First-principles data

At the r²SCAN level, Ru$_2$Ag$_3$LiO$_6$ [C2/m] shows an average phonon frequency of the Li atoms of 337 cm^-1, an average phonon frequency of the Ag atoms of 121 cm^-1, an average phonon frequency of the Ru atoms of 232 cm^-1 and an average phonon frequency of the O atoms of 448 cm^-1.
At the r²SCAN+U level, MnCaRb$_2$F$_6$ [Fm$\bar{3}$m] shows an average phonon frequency of the Rb atoms of 75 cm^-1, an average phonon frequency of the Ca atoms of 260 cm^-1, an average phonon frequency of the Mn atoms of 214 cm^-1 and an average phonon frequency of the F atoms of 220 cm^-1.
At the r²SCAN level, Sn$_2$ZrO$_6$ [P$\bar{3}$1m] shows an average phonon frequency of the Zr atoms of 209 cm^-1, an average phonon frequency of the Sn atoms of 214 cm^-1 and an average phonon frequency of the O atoms of 449 cm^-1.
At the r²SCAN level, Ba$_2$SiO$_2$S$_2$ [P2$_1$/m] shows an average phonon frequency of the Ba atoms of 92 cm^-1, an average phonon frequency of the Si atoms of 492 cm^-1, an average phonon frequency of the O atoms of 411 cm^-1 and an average phonon frequency of the S atoms of 228 cm^-1.
At the r²SCAN+U level, Mn$_3$NiCu$_2$O$_8$ [R$\bar{3}$m] shows an average phonon frequency of the Cu atoms of 152 cm^-1, an average phonon frequency of the Ni atoms of 238 cm^-1, an average phonon frequency of the Mn atoms of 314 cm^-1 and an average phonon frequency of the O atoms of 433 cm^-1.
At the r²SCAN+rVV10 level, Cu$_3$P$_2$S$_8$ [P$\bar{3}$m1] shows an average phonon frequency of the Cu atoms of 131 cm^-1, an average phonon frequency of the P atoms of 392 cm^-1 and an average phonon frequency of the S atoms of 245 cm^-1.
At the r²SCAN+rVV10 level, Ba$_2$GeS$_4$ [Pnma] shows an average phonon frequency of the Ba atoms of 76 cm^-1, an average phonon frequency of the Ge atoms of 220 cm^-1 and an average phonon frequency of the S atoms of 211 cm^-1.
According to r²SCAN+U, MnCrAsO6 [P42nm] has an average phonon frequency of the Mn atoms of 343 cm^-1, an average phonon frequency of the Cr atoms of 333 cm^-1, an average phonon frequency of the As atoms of 300 cm^-1 and an average phonon frequency of the O atoms of 514 cm^-1.
At the r²SCAN+rVV10 level, Ba(SCN)Cl·H2O [Pnma] shows an average phonon frequency of the Ba atoms of 89 cm^-1, an average phonon frequency of the C atoms of 751 cm^-1, an average phonon frequency of the O atoms of 347 cm^-1, an average phonon frequency of the N atoms of 542 cm^-1, an average phonon frequency of the H atoms of 1611 cm^-1 and an average phonon frequency of the S atoms of 229 cm^-1.
At the r²SCAN level, iodide sodalite (Al$_3$Na$_4$Si$_3$O$_{12}$I) shows an average phonon frequency of the Na atoms of 173 cm^-1, an average phonon frequency of the Al atoms of 499 cm^-1, an average phonon frequency of the Si atoms of 604 cm^-1, an average phonon frequency of the O atoms of 509 cm^-1 and an average phonon frequency of the I atoms of 52 cm^-1.
According to r²SCAN, ordered Ba₀.₅Sr₀.₅CuSeF [P4mm, No. 99] has an average phonon frequency of the Ba atoms of 105 cm^-1, an average phonon frequency of the Sr atoms of 126 cm^-1, an average phonon frequency of the Cu atoms of 82 cm^-1, an average phonon frequency of the Se atoms of 136 cm^-1 and an average phonon frequency of the F atoms of 244 cm^-1.
At the r²SCAN level, La2W2O9 [P-1] shows an average phonon frequency of the La atoms of 123 cm^-1, an average phonon frequency of the W atoms of 201 cm^-1 and an average phonon frequency of the O atoms of 444 cm^-1.
At the r²SCAN+rVV10 level, HfNa$_8$Sb$_4$ [Fd$\bar{3}$m] shows an average phonon frequency of the Na atoms of 134 cm^-1, an average phonon frequency of the Hf atoms of 123 cm^-1 and an average phonon frequency of the Sb atoms of 96 cm^-1.
At the r²SCAN level, Cr2TiS4 [C2/m] shows a phonon band center of 241 cm^-1, a Debye temperature from the mean lattice vibrational frequency of 463 K, a maximum phonon gap of 0 cm^-1, a zero-point energy (ZPE) of 44.9 meV/atom and a specific heat capacity at constant volume c$_V$ (T = 298 K) of 0.553 J g⁻¹ K⁻¹.
At the r²SCAN level, In$_6$Ba$_4$O$_{13}$ [Iba2] shows an average phonon frequency of the Ba atoms of 105 cm^-1, an average phonon frequency of the In atoms of 170 cm^-1 and an average phonon frequency of the O atoms of 359 cm^-1.
At the r²SCAN+U level, SnFe$_3$Li$_2$O$_8$ [Cc] shows an average phonon frequency of the Li atoms of 428 cm^-1, an average phonon frequency of the Fe atoms of 255 cm^-1, an average phonon frequency of the Sn atoms of 198 cm^-1 and an average phonon frequency of the O atoms of 429 cm^-1.
At the r²SCAN+U level, CrBa$_2$O$_4$ [P2$_1$/c] shows an average phonon frequency of the Ba atoms of 97 cm^-1, an average phonon frequency of the Cr atoms of 345 cm^-1 and an average phonon frequency of the O atoms of 353 cm^-1.
According to r²SCAN, BiSr$_4$O$_6$ [R$\bar{3}$c] has an average phonon frequency of the Sr atoms of 130 cm^-1, an average phonon frequency of the Bi atoms of 135 cm^-1 and an average phonon frequency of the O atoms of 283 cm^-1.
At the r²SCAN+U level, IrCoZnO$_6$ [P$\bar{3}$1c] shows an average phonon frequency of the Zn atoms of 146 cm^-1, an average phonon frequency of the Co atoms of 318 cm^-1, an average phonon frequency of the Ir atoms of 195 cm^-1 and an average phonon frequency of the O atoms of 470 cm^-1.
According to r²SCAN, Sr2GaTaO6 [I4/m] has an average phonon frequency of the Sr atoms of 130 cm^-1, an average phonon frequency of the Ga atoms of 239 cm^-1, an average phonon frequency of the Ta atoms of 191 cm^-1 and an average phonon frequency of the O atoms of 418 cm^-1.
At the r²SCAN level, InMnZnS$_4$ [Imma] shows an average phonon frequency of the Zn atoms of 136 cm^-1, an average phonon frequency of the Mn atoms of 180 cm^-1, an average phonon frequency of the In atoms of 119 cm^-1 and an average phonon frequency of the S atoms of 236 cm^-1.
At the r²SCAN+U level, Ca3YTi4O12 [Pm] shows an average phonon frequency of the Ca atoms of 206 cm^-1, an average phonon frequency of the Y atoms of 165 cm^-1, an average phonon frequency of the Ti atoms of 297 cm^-1 and an average phonon frequency of the O atoms of 395 cm^-1.
At the r²SCAN+rVV10 level, Ga$_2$Mg$_2$Se$_3$S$_2$ [P$\bar{3}$m1] shows an average phonon frequency of the Mg atoms of 228 cm^-1, an average phonon frequency of the Ga atoms of 179 cm^-1, an average phonon frequency of the Se atoms of 147 cm^-1 and an average phonon frequency of the S atoms of 249 cm^-1.
According to r²SCAN, ScY$_3$O$_6$ [R$\bar{3}$] has an average phonon frequency of the Y atoms of 201 cm^-1, an average phonon frequency of the Sc atoms of 289 cm^-1 and an average phonon frequency of the O atoms of 408 cm^-1.